[hybrid DFT (HSE06)] Ga3P2As (P3m1, #156), on the lattice of Al3P2As: calculated direct gap Eg,dir = 2.107 eV